Simulation summary

| Crystal | Symmetry | Functional | Calculated absorption onset relative to the band gap [eV] | Birefringence Δn at 589 nm | Real part of the complex refractive index at 589 nm | observed |
|---|---|---|---|---|---|---|
| ordered Ga₀.₅Al₁.₅Te₃ | P1, No. 1 | an independent-particle absorption spectrum (r2SCAN+rVV10, shifted to HSE06's gap) | 0.32 | 0.181 | 3.07 | - |
| indium monoselenide | R3m, No. 160 | an independent-particle absorption spectrum (r2SCAN, shifted to HSE06's gap) | 0.09 | 0.134 | 3.03 | - |
| foordite (tin niobate) | - | an independent-particle absorption spectrum (r2SCAN, shifted to HSE06's gap) | 0.13 | 0.330 | 2.63 | - |
| germanium diselenide | P4₂/nmc, No. 137 | an independent-particle absorption spectrum (r2SCAN, shifted to HSE06's gap) | 0.20 | 0.327 | 2.91 | GeSe2 (phase not stated): refractive index 2.83 (at 589 nm, middle principal value) |